compound  case  functional  remark  result
gaseous Pt(C2Me2)(CO)2  name: (2-butyne)dicarbonylplatinum  r2SCAN-D4//ωB97X-D3(BJ)  not checked against measurements  VIE 8.21 eV; adiabatic IE 8.02 eV
gaseous TaCl3(OiPr)2  name: trichlorodiisopropoxotantalum  r2SCAN-D4//ωB97X-D3(BJ)  not checked against measurements  VIE 9.56 eV; adiabatic IE 8.92 eV; E(neutral) − E(anion) with both at the neutral equilibrium geometry 0.89 eV; adiabatic electron affinity EA_ad 1.31 eV; anion vertical detachment energy 1.71 eV
gaseous CoCp(C4H6)  name: (butadiene)(cyclopentadienyl)cobalt  B2GP-PLYP-D3(BJ)//ωB97X-D3(BJ)  not checked against measurements; the double hybrid and the other functionals disagree; spin-contaminated  VIE 8.09 eV; adiabatic IE 7.70 eV
gaseous As(CF3)2  name: bis(trifluoromethyl)arsenic  CCSD(T)//ωB97X-D3(BJ)  not checked against measurements  VIE 10.23 eV; adiabatic ionization potential with rearrangement of the cation 8.99 eV; E(neutral) − E(anion) with both at the neutral equilibrium geometry 2.41 eV; adiabatic electron affinity EA_ad 2.63 eV; anion vertical detachment energy 2.83 eV
gaseous Ti(NMe2)3(SMe)  name: tris(dimethylamido)(methanethiolato)titanium  B2GP-PLYP-D3(BJ)//ωB97X-D3(BJ)  not checked against measurements  VIE 7.58 eV; adiabatic IE 7.06 eV; adiabatic electron affinity EA_ad 0.44 eV; anion vertical detachment energy 0.92 eV
gaseous Cu(acac)(C2Me2)  name: (acetylacetonato)(2-butyne)copper  PBE0-D3(BJ)//ωB97X-D3(BJ)  not checked against measurements  VIE 7.65 eV
gaseous LaPhCl2  name: dichloro(phenyl)lanthanum  PBE0-D3(BJ)//ωB97X-D3(BJ)  not checked against measurements  VIE 8.74 eV; adiabatic ionization potential with rearrangement of the cation 7.45 eV; E(neutral) − E(anion) with both at the neutral equilibrium geometry 1.09 eV; adiabatic electron affinity (rearranged anion) 1.19 eV; vertical electron detachment energy of the rearranged anion 1.39 eV
gaseous W(CO)4(py)  name: tetracarbonyl(pyridine)tungsten  ωB97M-V//ωB97X-D3(BJ)  not checked against measurements  VIE 6.99 eV; E(neutral) − E(anion) with both at the neutral equilibrium geometry 1.10 eV; adiabatic electron affinity EA_ad 1.50 eV; anion vertical detachment energy 1.73 eV
gaseous InPhCl2  name: dichloro(phenyl)indium  CCSD(T)//ωB97X-D3(BJ)  not checked against measurements  VIE 9.79 eV; adiabatic IE 9.43 eV; E(neutral) − E(anion) with both at the neutral equilibrium geometry 0.43 eV; adiabatic electron affinity EA_ad 1.75 eV; anion vertical detachment energy 2.77 eV
gaseous SbMe2(OiPr)  name: isopropoxodimethylantimony  ωB97M-V//ωB97X-D3(BJ)  not checked against measurements  VIE 8.52 eV; adiabatic IE 8.00 eV
gaseous Mg(NH2)(NEt2)  name: amido(diethylamido)magnesium  CCSD(T)//ωB97X-D3(BJ)  not checked against measurements  VIE 7.43 eV; adiabatic IE 7.17 eV; adiabatic electron affinity EA_ad 0.21 eV; anion vertical detachment energy 0.90 eV
gaseous Zn(NCO)2  name: bis(isocyanato)zinc  B2GP-PLYP-D3(BJ)//ωB97X-D3(BJ)  not checked against measurements; this method's vertical and adiabatic electronic energies are in an impossible order, so at least one is poor  VIE 10.77 eV; adiabatic IE 10.96 eV
gaseous FeCp(NH2)  name: amido(cyclopentadienyl)iron  CCSD(T)//ωB97X-D3(BJ)  not checked against measurements  VIE 7.59 eV
gaseous MoFCl5  name: pentachlorofluoromolybdenum  CCSD(T)//ωB97X-D3(BJ)  not checked against measurements  VIE 11.09 eV; adiabatic IE 10.15 eV
gaseous TeH(NiPr2)  name: (diisopropylamido)hydridotellurium  B2GP-PLYP-D3(BJ)//ωB97X-D3(BJ)  not checked against measurements  VIE 8.02 eV; AEA to a weakly bound anionic complex of fragments 0.69 eV; vertical detachment energy of the anion (weakly bound fragments) 2.24 eV
gaseous InF3(SMe2)  name: (dimethyl sulfide)trifluoroindium  CCSD(T)//ωB97X-D3(BJ)  not checked against measurements  VIE 11.11 eV; adiabatic ionization energy (cation is a weakly bound complex of fragments) 9.47 eV; E(neutral) − E(anion) with both at the neutral equilibrium geometry 0.18 eV; adiabatic electron affinity EA_ad 1.35 eV; anion vertical detachment energy 2.80 eV
gaseous LaH(OEt)2  name: diethoxohydridolanthanum  CCSD(T)//ωB97X-D3(BJ)  not checked against measurements  VIE 8.12 eV; adiabatic ionization potential with rearrangement of the cation 6.79 eV; E(neutral) − E(anion) with both at the neutral equilibrium geometry 0.50 eV; adiabatic electron affinity EA_ad 0.58 eV; anion vertical detachment energy 0.68 eV
gaseous MnCp(CO)(NCMe)  name: (acetonitrile)(carbonyl)(cyclopentadienyl)manganese  ωB97M-V//ωB97X-D3(BJ)  not checked against measurements; a ground state's spin is unsure  VIE 5.73 eV; adiabatic IE 5.11 eV
gaseous YCl3(thf)  name: trichloro(tetrahydrofuran)yttrium  PBE0-D3(BJ)//ωB97X-D3(BJ)  not checked against measurements  VIE 10.11 eV; adiabatic IE 9.49 eV; adiabatic electron affinity EA_ad 0.38 eV; anion vertical detachment energy 1.16 eV
gaseous YCl2(NiPr2)  name: dichloro(diisopropylamido)yttrium  B2GP-PLYP-D3(BJ)//ωB97X-D3(BJ)  not checked against measurements  VIE 7.99 eV; adiabatic IE 7.54 eV; adiabatic electron affinity (rearranged anion) 0.85 eV; vertical electron detachment energy of the rearranged anion 1.21 eV
gaseous Cu(nacnac)(PF3)  name: (N,N'-dimethyl-2,4-pentanediiminato)(trifluorophosphine)copper  B2GP-PLYP-D3(BJ)//ωB97X-D3(BJ)  not checked against measurements; spin-contaminated  VIE 7.07 eV; adiabatic IE 6.92 eV
gaseous BMe2(NEt2)  name: (diethylamino)dimethylborane  CCSD(T)//ωB97X-D3(BJ)  -  VIE 8.84 eV
gaseous W(CO)4(NCMe)  name: (acetonitrile)tetracarbonyltungsten  PBE0-D3(BJ)//ωB97X-D3(BJ)  not checked against measurements  VIE 7.94 eV; adiabatic IE 7.22 eV; E(neutral) − E(anion) with both at the neutral equilibrium geometry 0.95 eV; anion vertical detachment energy 2.19 eV
gaseous Ni(allyl)2  name: bis(allyl)nickel  CCSD(T)//ωB97X-D3(BJ)  not checked against measurements  VIE 7.68 eV; adiabatic IE 7.62 eV; adiabatic electron affinity EA_ad -0.18 eV; anion vertical detachment energy 0.84 eV